Computed values

compound, system, theory, remark, "dopant or impurity segregation energy, bulk Rh substitutional site as zero (negative if trapped) [eV]"
Mn at the Σ7 (321)[-111] symmetric tilt grain boundary in fcc Rh, "substituting for Rh 2.4 Å from the boundary plane, one solute atom per 0.81 nm²", r²SCAN, this method missed its lab check, 0.00